Task: estimate the RS-DDH result for Sr2PbB3P3O15 [C2, monoclinic].
Answer: calculated bandgap 8.05 eV

Q: What does r²SCAN give for the (100) surface of NbTe4 [P4/mcc] (6.5 Å film) (remark: doubtful)?
A: The work function φ is 4.66 eV.

Task: estimate the MACE-MPA-0 (machine-learned potential) result for Hf2PdAg3 [P4mm, tetragonal].
Answer: volume per atom 18.3 Å^3/atom

Q: What does rVV10 give for a Pb dopant on a K site (Pb_K) in rhombohedral perovskite potassium metaniobate (1 in 7) (remark: doubtful: it includes the strain energy of another functional's geometry)?
A: The energy of substitution is 2.19 eV.